Simulation summary

Task: estimate the DFT (PBEsol) result for LuScO3 in P63/mmc.
Answer: formation energy -3.59 eV/atom

Q: What does r²SCAN+SOC give for AuPd2Ca3 in Cmmm, no. 65?
A: The formation energy is -0.72 eV/atom.

Q: What does vdW-DF3-opt2 give for Al12ScZr3Hf4 in P1, no. 1 (remark: doubtful: it includes the strain energy of another functional's geometry)?
A: The formation energy is -0.44 eV/atom.

Task: estimate the DFT-LDA result for GaBN2 in Amm2, no. 38 (remark: doubtful: it includes the strain energy of another functional's geometry).
Answer: formation energy -0.95 eV/atom

Task: estimate the r2SCAN meta-GGA result for GaCs3F6 in R-3, no. 148.
Answer: formation energy -3.04 eV/atom

Task: estimate the BLYP result for Ta5Ru in P4/mmm (remark: doubtful: it includes the strain energy of another functional's geometry).
Answer: formation energy -0.15 eV/atom

Task: estimate the PBEsol+D3 result for Ag3CuCa4Te4F4 in I-42m, no. 121 (remark: doubtful: it includes the strain energy of another functional's geometry).
Answer: formation energy -1.96 eV/atom

Task: estimate the r²SCAN+rVV10 result for SnGeSe2S in P21, no. 4.
Answer: formation energy -0.41 eV/atom

Task: estimate the DFT (PBEsol) result for AlCdCuS3 in Cm, no. 8.
Answer: formation energy -0.75 eV/atom

Task: estimate the r2SCAN meta-GGA result for ScPdIn2 in Cmcm.
Answer: formation energy -0.65 eV/atom

Q: What does r²SCAN-L give for Mg2ScSn3 in Cmmm (remark: doubtful: it includes the strain energy of another functional's geometry)?
A: The formation energy is -0.24 eV/atom.

Task: estimate the TM result for AuCu2Co2Hf3 in Ama2, no. 40 (remark: doubtful: it includes the strain energy of another functional's geometry).
Answer: formation energy -0.29 eV/atom

Q: What does HSE06 hybrid DFT give for MoW2Ta3 in P2/m, no. 10 (remark: doubtful: it includes the strain energy of another functional's geometry)?
A: The formation energy is -0.06 eV/atom.

Task: estimate the PET-OMat-S (machine-learned potential) result for Cd4STe3 in Pmn21, no. 31.
Answer: formation energy -0.50 eV/atom

Task: estimate the BEEF-vdW result for LaPd3RhHg in R3m.
Answer: formation energy -0.51 eV/atom

Q: What does optB88-vdW give for a sheet of TaWS3Te in Cm (1 layer)?
A: The formation energy is -0.81 eV/atom.

Task: estimate the rVV10 result for TaHf2S3Te3 in Cm, no. 8.
Answer: formation energy -1.02 eV/atom

Task: estimate the r2SCAN meta-GGA result for Ga13C2 in R-3m.
Answer: formation energy 0.15 eV/atom

Q: What does DFT (PBEsol) give for ZrHfCu4Te6 in Cm, no. 8?
A: The formation energy is -0.49 eV/atom.

Task: estimate the r2SCAN meta-GGA result for Pd2Sr3As3 in Cmcm, no. 63.
Answer: formation energy -1.12 eV/atom

Task: estimate the r²SCAN+rVV10 result for Al5Co3Ru2 in P4/mmm, no. 123.
Answer: formation energy -0.59 eV/atom

Q: What does DFT (PBEsol) give for MnFe in P-6m2?
A: The formation energy is -0.07 eV/atom.

Task: estimate the r2SCAN meta-GGA result for CuAg3Cd2Ge2Te8 in C2.
Answer: formation energy -0.21 eV/atom

Task: estimate the SOGGA result for Ga2Pd2GdSi in Cmmm, no. 65.
Answer: formation energy -0.81 eV/atom

Task: estimate the r²SCAN+SOC result for Hf2N in P-3m1.
Answer: formation energy -1.37 eV/atom

Task: estimate the DFT-LDA result for MoMgCa2O6 in Fm-3m, no. 225.
Answer: formation energy -3.04 eV/atom

Q: What does DFT-LDA give for InIr2Nb2 in P4/mbm, no. 127 (remark: doubtful: it includes the strain energy of another functional's geometry)?
A: The formation energy is -0.40 eV/atom.

Q: What does PET-OMat-S+D3(BJ) (machine-learned potential) give for zinc diphosphide in Pna21, no. 33?
A: The formation energy is -0.20 eV/atom.
Experiment gives ZnP2 (phase not stated) a formation enthalpy of -101.7 kJ/mol (298 K).

Task: estimate the SevenNet-l3i5 (machine-learned potential) result for Rh3Al4 in R-3m.
Answer: formation energy -0.98 eV/atom

Task: estimate the r²SCAN+rVV10 result for Sn3AuNa2 in P63/mmc, no. 194.
Answer: formation energy -0.31 eV/atom

Task: estimate the r2SCAN meta-GGA result for AlInSc2N4 in Pmm2, no. 25.
Answer: formation energy -1.33 eV/atom

Task: estimate the r2SCAN meta-GGA result for Hf4Ti4Ni3Pd in Pm.
Answer: formation energy -0.35 eV/atom